First-principles data

Task: estimate the a collision-limit estimate on r²SCAN-D4//PBE0-D3(BJ) with Lindemann falloff result for the gas-phase reaction CH3N(CH3)CHCHN(CH3)CH3 → 2 CH3N(CH)CH3 (remark: not checked against measurements).
Answer: log10(k<sub>max</sub> / s⁻¹) at 300 °C in 100 Pa N<sub>2</sub>, with k<sub>max</sub> an upper bound on the rate constant -14.9

Q: What does a collision-limit estimate on CCSD(T)//PBE0-D3(BJ) with Lindemann falloff give for the gas-phase reaction CH3C(CH2)NCCH2 → CH3CCH2 + CH2CN (remark: not checked against measurements)?
A: The log10(k<sub>max</sub> / s⁻¹) at 300 °C in 100 Pa N<sub>2</sub>, with k<sub>max</sub> an upper bound on the rate constant is -4.9.

Q: What does a collision-limit estimate on CCSD(T)//PBE0-D3(BJ) with Lindemann falloff give for the gas-phase reaction ScBr3 → ScBr2 + Br (remark: not checked against measurements; the program warned about an electronic state)?
A: The log10(k<sub>max</sub> / s⁻¹) at 300 °C in 100 Pa N<sub>2</sub>, with k<sub>max</sub> an upper bound on the rate constant is -27.1.

Q: What does a collision-limit estimate on ωB97M(2)//PBE0-D3(BJ) with Lindemann falloff give for the gas-phase reaction Ti(N(CH3)2)4 → Ti(N(CH3)2)3 + N(CH3)2 (remark: not checked against measurements)?
A: The log10(k<sub>max</sub> / s⁻¹) at 300 °C in 100 Pa N<sub>2</sub>, with k<sub>max</sub> an upper bound on the rate constant is -11.4.